Simulation summary

LiNaO (P4/nmm), -0.8% (001) biaxial strain / PBE+D3(BJ) / strain-induced change in total energy 0.524 meV per atom / mean biaxial stress (tension positive) -1.075 GPa